First-principles data

Compound	System	Functional	Remark	Initial-state ΔBE(O 1s) vs. the O mean in the defect-free film [eV]	Defect-induced initial-state shift in the O 1s binding energy of the same atom [eV]
low-density amorphous structure of InGaZnO4 at 5.24 grams per cubic centimetre	O atom (bonded to 2 In and 2 Zn; 3.67 Å from the defect) (the lower in shift of 2 such) at interstitial H (charge +1; as a hydroxyl; nearest metals Zn at 2.5 Å, Zn at 2.5 Å, In at 2.8 Å, In at 2.8 Å and Ga at 2.9 Å)	r2SCAN	not checked against measurements; a learned potential made the glass; includes a lasting rearrangement of the glass; without the cell's charged background, about 0.2 eV higher per unit of positive charge; with the core hole its sign may differ	-0.61	-0.12
amorphous 1:3:2 indium-gallium-zinc oxide	O atom (bonded to 2 Ga and 1 Zn; to 1 In, 1 Ga and 1 Zn without the defect; 3.68 Å from the defect) at interstitial H (charge -1; as a hydroxyl; nearest metals Ga at 2.4 Å, Ga at 2.4 Å, In at 2.6 Å, In at 2.6 Å and Ga at 3.0 Å)	r2SCAN	not checked against measurements; a learned potential made the glass; it may ionize in a larger cell; metals trap two of the electrons, and in HSE06 such forms are almost never as stable as charge +1; without the cell's charged background, about 0.2 eV higher per unit of positive charge; with the core hole its sign may differ	-0.51	-0.40
amorphous 5:1:3 indium-gallium-zinc oxide	O atom (bonded to 2 In, 1 Ga and 1 Zn; 2.54 Å from the defect) at interstitial H (charge -1; as a hydroxyl; nearest metals In at 2.4 Å, In at 2.6 Å, In at 2.6 Å, Ga at 2.7 Å and In at 3.0 Å)	r2SCAN	not checked against measurements; a learned potential made the glass; the structure isn't a minimum in HSE06; it may ionize in a larger cell; metals trap two of the electrons, and in HSE06 such forms are almost never as stable as charge +1; without the cell's charged background, about 0.2 eV higher per unit of positive charge; with the core hole its sign may differ	-0.02	0.01
amorphous 3:1:1 indium-gallium-zinc oxide	O atom (bonded to 1 In, 1 Ga and 1 Zn; to 2 In and 2 Zn without the defect; 3.49 Å from the defect) at interstitial H (charge -1; as a hydroxyl; nearest metals Zn at 2.5 Å, Ga at 2.5 Å, Zn at 2.5 Å, In at 2.6 Å and In at 2.8 Å)	r2SCAN	not checked against measurements; a learned potential made the glass; it may ionize in a larger cell; metals trap two of the electrons, and in HSE06 such forms are almost never as stable as charge +1; includes a lasting rearrangement of the glass; without the cell's charged background, about 0.2 eV higher per unit of positive charge; with the core hole its sign may differ	-0.46	0.02
amorphous form of In2O3	O atom (bonded to 4 In; 3.83 Å from the defect) at an O vacancy (charge +2; the missing O was bonded to 3 In; nearest metals In at 2.5 Å, In at 2.9 Å, In at 3.2 Å, In at 3.6 Å and In at 3.8 Å)	r2SCAN	not checked against measurements; a learned potential made the glass; includes a lasting rearrangement of the glass; without the cell's charged background, about 0.2 eV higher per unit of positive charge; with the core hole its sign may differ	0.03	-0.01
amorphous In-Ga-Zn oxide (In:Ga:Zn = 1:3:6)	O atom (bonded to 1 In and 2 Ga; 2.84 Å from the defect) at an O vacancy holding one H (charge +1; as H on metal; the missing O was bonded to 1 Ga and 2 Zn; nearest metals Ga at 1.8 Å, Zn at 1.9 Å, Zn at 2.3 Å, Zn at 2.6 Å and Ga at 3.3 Å)	r2SCAN	not checked against measurements; a learned potential made the glass; without the cell's charged background, about 0.2 eV higher per unit of positive charge; with the core hole its sign may differ	0.68	0.13
amorphous In-Ga-O with In:Ga = 1:1	O atom (neighbours Ga at 1.79 Å (which has 4 O), Ga at 1.89 Å (3 O), Ga at 2.00 Å (5 O); 2.77 Å from the defect) at an O vacancy holding one H (charge +1; as H on metal; the missing O was bonded to 2 In and 2 Ga; nearest metals In at 2.2 Å, Ga at 2.4 Å, Ga at 2.4 Å, In at 2.8 Å and Ga at 3.4 Å)	r2SCAN	not checked against measurements; a learned potential made the glass; without the cell's charged background, about 0.2 eV higher per unit of positive charge; with the core hole its sign may differ	0.20	0.43
amorphous In-Zn-O with In:Zn = 1:5	O atom (bonded to 3 Zn; to 4 Zn without the defect; 3.37 Å from the defect) at an O vacancy holding one H (charge -1; as H on metal; the missing O was bonded to 4 Zn; nearest metals Zn at 1.8 Å, Zn at 1.9 Å, Zn at 2.4 Å, Zn at 2.6 Å and Zn at 3.2 Å)	r2SCAN	not checked against measurements; a learned potential made the glass; it may ionize in a larger cell; metals trap two of the electrons, and in HSE06 such forms are almost never as stable as charge +1; without the cell's charged background, about 0.2 eV higher per unit of positive charge; with the core hole its sign may differ	-0.27	-0.38
amorphous 1:2:1 indium-gallium-zinc oxide	O atom (bonded to 2 Ga and 1 Zn; 3.02 Å from the defect) at an O vacancy holding one H (charge +1; as H on metal; the missing O was bonded to 3 Ga; nearest metals Ga at 1.7 Å, Ga at 2.7 Å, Zn at 3.2 Å, Ga at 3.3 Å and Zn at 3.5 Å)	r2SCAN	not checked against measurements; a learned potential made the glass; without the cell's charged background, about 0.2 eV higher per unit of positive charge; with the core hole its sign may differ	-0.60	-0.05
amorphous Ga-Zn-O with Ga:Zn = 1:5	O atom (bonded to 2 Ga and 1 Zn; 2.76 Å from the defect) at an O vacancy (charge 0; the missing O was bonded to 2 Ga and 1 Zn; nearest metals Ga at 1.4 Å, Ga at 1.6 Å, Zn at 1.7 Å, Zn at 3.3 Å and Zn at 3.4 Å)	r2SCAN	not checked against measurements; a learned potential made the glass; with the core hole its sign may differ	0.17	-0.01
amorphous 4:2:3 indium-gallium-zinc oxide	O atom (bonded to 3 In; to 3 In and 1 Zn without the defect; 2.67 Å from the defect) at an O vacancy holding one H (charge -1; as H on metal; the missing O was bonded to 1 In, 1 Ga and 2 Zn; nearest metals Ga at 1.7 Å, Zn at 2.1 Å, In at 2.5 Å, Zn at 2.9 Å and Zn at 3.5 Å)	r2SCAN	not checked against measurements; a learned potential made the glass; it may ionize in a larger cell; metals trap two of the electrons, and in HSE06 such forms are almost never as stable as charge +1; without the cell's charged background, about 0.2 eV higher per unit of positive charge; with the core hole its sign may differ	-0.12	-0.15
amorphous Ga-Zn-O with Ga:Zn = 1:2	O atom (bonded to 4 Zn; 3.33 Å from the defect) at an O vacancy holding one H (charge -1; as H on metal; the missing O was bonded to 4 Zn; nearest metals Zn at 1.6 Å, Zn at 1.8 Å, Zn at 1.9 Å, Zn at 2.1 Å and Zn at 2.9 Å)	r2SCAN	not checked against measurements; a learned potential made the glass; it may ionize in a larger cell; metals trap two of the electrons, and in HSE06 such forms are almost never as stable as charge +1; without the cell's charged background, about 0.2 eV higher per unit of positive charge; with the core hole its sign may differ	-0.21	-0.11
amorphous 3:2:1 indium-gallium-zinc oxide	O atom (bonded to 1 In and 2 Ga; 3.28 Å from the defect) at interstitial H (charge +1; as a hydroxyl; nearest metals Zn at 2.4 Å, Ga at 2.5 Å, In at 2.6 Å, In at 2.9 Å and Ga at 3.0 Å)	r2SCAN	not checked against measurements; a learned potential made the glass; without the cell's charged background, about 0.2 eV higher per unit of positive charge; with the core hole its sign may differ	0.40	0.25
amorphous In-Ga-O with In:Ga = 2:1	O atom (bonded to 2 In and 1 Ga; 2.77 Å from the defect) at an O vacancy holding one H (charge +1; as H on metal; the missing O was bonded to 2 In and 1 Ga; nearest metals Ga at 1.9 Å, In at 2.0 Å, In at 2.1 Å, Ga at 3.4 Å and In at 3.6 Å)	r2SCAN	not checked against measurements; a learned potential made the glass; without the cell's charged background, about 0.2 eV higher per unit of positive charge; with the core hole its sign may differ	-0.33	0.03
amorphous 10:1:1 indium-gallium-zinc oxide	O atom (bonded to 2 In, 1 Ga and 1 Zn; 3.18 Å from the defect) at interstitial H (charge -1; as H on metal; nearest metals In at 1.8 Å, In at 2.0 Å, Ga at 3.2 Å, In at 3.3 Å and Zn at 3.5 Å)	r2SCAN	not checked against measurements; a learned potential made the glass; usually not the lowest form at this charge; without the cell's charged background, about 0.2 eV higher per unit of positive charge; with the core hole its sign may differ	-0.17	0.06
amorphous In-Zn-O with In:Zn = 1:1	O atom (bonded to 1 In and 3 Zn; 3.02 Å from the defect) at an O vacancy (charge 0; the missing O was bonded to 3 In and 1 Zn; nearest metals Zn at 1.8 Å, In at 2.0 Å, In at 2.5 Å, In at 2.7 Å and Zn at 2.8 Å)	r2SCAN	not checked against measurements; a learned potential made the glass; with the core hole its sign may differ	0.38	0.14